DFT results

1. t-HfO2, substitutional Cr on the Hf site: DFT-r2SCAN (remark: this charge state isn't settled) Cr local moment for q = +1 (PAW sphere) 0.96 μB, Cr local moment for q = 0 (PAW sphere) 1.81 μB, Cr local moment for q = -1 (PAW sphere) 2.66 μB, Cr local moment for q = -2 (PAW sphere) 3.37 μB